Calculated properties

Task: estimate the ωB97X-D3(BJ) result for the vapor-phase ligand metathesis of GaH2(C2H5) with SiH4 giving GaH3 and SiH3CH2CH3.
Answer: distance between the newly bonded Ga and H atoms in the first product 1.57 angstrom, MBO of the newly formed Ga–H bond in product 1 0.96, Hirshfeld atomic charge of gallium in product 1 0.40 e, r_Si–C (new bond in product 2) 1.87 angstrom, Mayer bond order (MBO) of the newly formed Si–C bond in the second product 1.06 and Hirshfeld atomic charge of Si in the second reaction product 0.30 e